Simulation summary

When Y2Cr3O12 (space group C222) is calculated with r²SCAN+U, the mass per unit volume is 3.10 g cm⁻³ and the signed distance to the hull of all other phases (positive above) is 71 meV atom⁻¹.

We ran DFT (r2SCAN) on CoFe2Se4 (space group C2/m) (no spin) and found that its mass per unit volume is 6.47 g cm⁻³, its energy of cohesion is 3.56 eV atom⁻¹ and its total density of states (TDOS) at E_F is 0.853 per eV per atom.

When Hf2MnO6Sr (space group #63) is calculated with r²SCAN+U, the mass per unit volume is 7.77 g cm⁻³.

We ran DFT (r2SCAN) on barium chloroplatinate (space group #216) and found that its mass per unit volume is 4.04 g cm⁻³ and its energy of cohesion is 3.47 eV atom⁻¹.

When CuIn3Ni2Th3 (space group #189) is calculated with DFT (r2SCAN), the mass per unit volume is 10.34 g cm⁻³, the signed distance to the hull of all other phases (positive above) is 3 meV atom⁻¹, the energy of cohesion is 4.72 eV atom⁻¹ and the total density of states (TDOS) at E_F is 0.58 per eV per atom.

When BrLiOPb (space group #62) is calculated with r²SCAN+rVV10, the mass per unit volume is 5.92 g cm⁻³, the signed distance to the hull of all other phases (positive above) is 8 meV atom⁻¹ and the energy of cohesion is 3.78 eV atom⁻¹.

We ran DFT (r2SCAN) on MgNb5Zr3 (space group #107) and found that its mass per unit volume is 6.93 g cm⁻³, its signed distance to the hull of all other phases (positive above) is 38 meV atom⁻¹, its energy of cohesion is 5.62 eV atom⁻¹ and its total density of states (TDOS) at E_F is 1.26 per eV per atom.

When phosphorus oxynitride (space group #46) is calculated with r²SCAN+rVV10, the mass per unit volume is 2.27 g cm⁻³, the signed distance to the hull of all other phases (positive above) is 40 meV atom⁻¹ and the energy of cohesion is 5.01 eV atom⁻¹.